{"formula": "AgAl3", "sg": "#221", "xc": "G0W0@r2SCAN", "τ_e at 2 eV (G₀W₀) [fs]": 12.6, "electron λ_inel (2 eV, G₀W₀) [nm]": 17.1, "electron λ_inel (5 eV, G₀W₀) [nm]": 3.3, "G0W0 hole lifetime at 2 eV [fs]": 9.9, "inelastic scattering length of holes at 2 eV in the G0W0 approximation [nm]": 10.1}
{"formula": "Lu2PSe", "sg": "#141", "case": "start: r²SCAN", "xc": "G0W0@r2SCAN", "τ_e at 2 eV (G₀W₀) [fs]": 8.5, "electron λ_inel (2 eV, G₀W₀) [nm]": 5.5, "G0W0 hole lifetime at 2 eV [fs]": 14.7, "inelastic scattering length of holes at 2 eV in the G0W0 approximation [nm]": 6.4, "electron λ_inel (5 eV, G₀W₀) [nm]": 0.9}
{"formula": "Ir2Cu3", "sg": "#166", "case": "start: r²SCAN", "xc": "G0W0@r2SCAN", "τ_e at 2 eV (G₀W₀) [fs]": 6.0, "electron λ_inel (2 eV, G₀W₀) [nm]": 5.5, "G0W0 hole lifetime at 2 eV [fs]": 7.5, "inelastic scattering length of holes at 2 eV in the G0W0 approximation [nm]": 1.6, "electron λ_inel (5 eV, G₀W₀) [nm]": 2.1}
{"formula": "CaCu2Ga8", "sg": "I4/mmm", "case": "start: r²SCAN", "xc": "G0W0@r2SCAN", "τ_e at 2 eV (G₀W₀) [fs]": 14.5, "electron λ_inel (2 eV, G₀W₀) [nm]": 9.1, "G0W0 hole lifetime at 2 eV [fs]": 11.6, "inelastic scattering length of holes at 2 eV in the G0W0 approximation [nm]": 9.0, "electron λ_inel (5 eV, G₀W₀) [nm]": 1.8}
{"formula": "silicon diphosphide", "sg": "#58", "xc": "G0W0@r2SCAN", "τ_e at 2 eV (G₀W₀) [fs]": 12.7, "electron λ_inel (2 eV, G₀W₀) [nm]": 9.6, "electron λ_inel (5 eV, G₀W₀) [nm]": 2.9, "G0W0 hole lifetime at 2 eV [fs]": 8.6, "inelastic scattering length of holes at 2 eV in the G0W0 approximation [nm]": 5.1}
{"formula": "CdIn", "sg": "R-3m", "xc": "G0W0@r2SCAN", "τ_e at 2 eV (G₀W₀) [fs]": 12.7, "electron λ_inel (2 eV, G₀W₀) [nm]": 19.9, "electron λ_inel (5 eV, G₀W₀) [nm]": 4.3, "G0W0 hole lifetime at 2 eV [fs]": 13.2, "inelastic scattering length of holes at 2 eV in the G0W0 approximation [nm]": 17.8}
{"formula": "AgZn3", "sg": "#187", "xc": "G0W0@r2SCAN", "τ_e at 2 eV (G₀W₀) [fs]": 24.5, "electron λ_inel (2 eV, G₀W₀) [nm]": 30.2, "electron λ_inel (5 eV, G₀W₀) [nm]": 6.0, "G0W0 hole lifetime at 2 eV [fs]": 13.7, "inelastic scattering length of holes at 2 eV in the G0W0 approximation [nm]": 17.5}
{"formula": "W3MoC3", "sg": "P63mc", "case": "start: r²SCAN", "xc": "G0W0@r2SCAN", "τ_e at 2 eV (G₀W₀) [fs]": 10.3, "electron λ_inel (2 eV, G₀W₀) [nm]": 5.2, "G0W0 hole lifetime at 2 eV [fs]": 7.4, "inelastic scattering length of holes at 2 eV in the G0W0 approximation [nm]": 1.5, "electron λ_inel (5 eV, G₀W₀) [nm]": 0.8}
{"formula": "Sc3HfN4", "sg": "#12", "xc": "G0W0@r2SCAN", "τ_e at 2 eV (G₀W₀) [fs]": 6.0, "electron λ_inel (2 eV, G₀W₀) [nm]": 4.6, "electron λ_inel (5 eV, G₀W₀) [nm]": 0.5}
{"formula": "half-Heusler VCoSb", "xc": "G0W0@r2SCAN", "τ_e at 2 eV (G₀W₀) [fs]": 1.9, "electron λ_inel (2 eV, G₀W₀) [nm]": 0.7, "electron λ_inel (5 eV, G₀W₀) [nm]": 1.2, "G0W0 hole lifetime at 2 eV [fs]": 4.4, "inelastic scattering length of holes at 2 eV in the G0W0 approximation [nm]": 0.8}
{"formula": "Sn2Sb", "sg": "P-3m1", "xc": "G0W0@r2SCAN", "τ_e at 2 eV (G₀W₀) [fs]": 9.3, "electron λ_inel (2 eV, G₀W₀) [nm]": 14.2, "electron λ_inel (5 eV, G₀W₀) [nm]": 3.6, "G0W0 hole lifetime at 2 eV [fs]": 7.6, "inelastic scattering length of holes at 2 eV in the G0W0 approximation [nm]": 8.1}
{"formula": "CuZn3Ga2", "sg": "#123", "xc": "G0W0@r2SCAN", "τ_e at 2 eV (G₀W₀) [fs]": 17.9, "electron λ_inel (2 eV, G₀W₀) [nm]": 25.5, "electron λ_inel (5 eV, G₀W₀) [nm]": 5.0, "G0W0 hole lifetime at 2 eV [fs]": 16.3, "inelastic scattering length of holes at 2 eV in the G0W0 approximation [nm]": 15.4}
{"formula": "Cs4Pd", "sg": "#139", "case": "start: r²SCAN", "xc": "G0W0@r2SCAN", "τ_e at 2 eV (G₀W₀) [fs]": 1.5, "electron λ_inel (2 eV, G₀W₀) [nm]": 0.3, "G0W0 hole lifetime at 2 eV [fs]": 3.3, "inelastic scattering length of holes at 2 eV in the G0W0 approximation [nm]": 0.2, "electron λ_inel (5 eV, G₀W₀) [nm]": 0.2}
{"formula": "Ga3Al", "sg": "Pm-3m", "xc": "G0W0@r2SCAN", "τ_e at 2 eV (G₀W₀) [fs]": 16.7, "electron λ_inel (2 eV, G₀W₀) [nm]": 30.4, "electron λ_inel (5 eV, G₀W₀) [nm]": 5.0, "G0W0 hole lifetime at 2 eV [fs]": 14.7, "inelastic scattering length of holes at 2 eV in the G0W0 approximation [nm]": 21.9}
{"formula": "Ta2WRe", "sg": "P4/mmm", "xc": "G0W0@r2SCAN", "τ_e at 2 eV (G₀W₀) [fs]": 30.2, "electron λ_inel (2 eV, G₀W₀) [nm]": 18.5, "electron λ_inel (5 eV, G₀W₀) [nm]": 1.7, "G0W0 hole lifetime at 2 eV [fs]": 8.1, "inelastic scattering length of holes at 2 eV in the G0W0 approximation [nm]": 3.3}
{"formula": "Ir2Ga3", "sg": "P-3m1", "xc": "G0W0@r2SCAN", "τ_e at 2 eV (G₀W₀) [fs]": 8.5, "electron λ_inel (2 eV, G₀W₀) [nm]": 6.5, "electron λ_inel (5 eV, G₀W₀) [nm]": 2.5, "G0W0 hole lifetime at 2 eV [fs]": 4.9, "inelastic scattering length of holes at 2 eV in the G0W0 approximation [nm]": 1.3}
{"formula": "AgTe", "sg": "#225", "xc": "G0W0@r2SCAN", "τ_e at 2 eV (G₀W₀) [fs]": 17.7, "electron λ_inel (2 eV, G₀W₀) [nm]": 19.4, "electron λ_inel (5 eV, G₀W₀) [nm]": 3.1, "G0W0 hole lifetime at 2 eV [fs]": 3.2, "inelastic scattering length of holes at 2 eV in the G0W0 approximation [nm]": 2.5}
{"formula": "Zn4Si", "sg": "#166", "xc": "G0W0@r2SCAN", "τ_e at 2 eV (G₀W₀) [fs]": 16.4, "electron λ_inel (2 eV, G₀W₀) [nm]": 23.6, "electron λ_inel (5 eV, G₀W₀) [nm]": 4.9, "G0W0 hole lifetime at 2 eV [fs]": 13.2, "inelastic scattering length of holes at 2 eV in the G0W0 approximation [nm]": 17.8}
{"formula": "Cu3Al4Si4", "sg": "#72", "case": "start: r²SCAN", "xc": "G0W0@r2SCAN", "τ_e at 2 eV (G₀W₀) [fs]": 12.3, "electron λ_inel (2 eV, G₀W₀) [nm]": 7.7, "G0W0 hole lifetime at 2 eV [fs]": 11.9, "inelastic scattering length of holes at 2 eV in the G0W0 approximation [nm]": 6.4, "electron λ_inel (5 eV, G₀W₀) [nm]": 1.8}
{"formula": "TiNi2Ga2", "sg": "#164", "xc": "G0W0@r2SCAN", "τ_e at 2 eV (G₀W₀) [fs]": 3.4, "electron λ_inel (2 eV, G₀W₀) [nm]": 1.4, "electron λ_inel (5 eV, G₀W₀) [nm]": 1.1, "G0W0 hole lifetime at 2 eV [fs]": 8.9, "inelastic scattering length of holes at 2 eV in the G0W0 approximation [nm]": 1.3}
{"formula": "YGa2", "sg": "#191", "xc": "G0W0@r2SCAN", "τ_e at 2 eV (G₀W₀) [fs]": 8.9, "electron λ_inel (2 eV, G₀W₀) [nm]": 5.5, "electron λ_inel (5 eV, G₀W₀) [nm]": 1.3, "G0W0 hole lifetime at 2 eV [fs]": 5.0, "inelastic scattering length of holes at 2 eV in the G0W0 approximation [nm]": 3.6}
{"formula": "PtC", "sg": "Fm-3m", "xc": "G0W0@r2SCAN", "τ_e at 2 eV (G₀W₀) [fs]": 4.9, "electron λ_inel (2 eV, G₀W₀) [nm]": 6.3, "electron λ_inel (5 eV, G₀W₀) [nm]": 0.9, "G0W0 hole lifetime at 2 eV [fs]": 6.2, "inelastic scattering length of holes at 2 eV in the G0W0 approximation [nm]": 2.0}
{"formula": "Ba3Ir", "sg": "Cmcm", "case": "start: r²SCAN", "xc": "G0W0@r2SCAN", "τ_e at 2 eV (G₀W₀) [fs]": 2.7, "electron λ_inel (2 eV, G₀W₀) [nm]": 0.7, "G0W0 hole lifetime at 2 eV [fs]": 5.2, "inelastic scattering length of holes at 2 eV in the G0W0 approximation [nm]": 0.4, "electron λ_inel (5 eV, G₀W₀) [nm]": 0.3}
{"formula": "Hf4CN3", "sg": "#164", "case": "start: r²SCAN", "xc": "G0W0@r2SCAN", "τ_e at 2 eV (G₀W₀) [fs]": 11.2, "electron λ_inel (2 eV, G₀W₀) [nm]": 6.3, "G0W0 hole lifetime at 2 eV [fs]": 12.4, "inelastic scattering length of holes at 2 eV in the G0W0 approximation [nm]": 5.7, "electron λ_inel (5 eV, G₀W₀) [nm]": 1.1}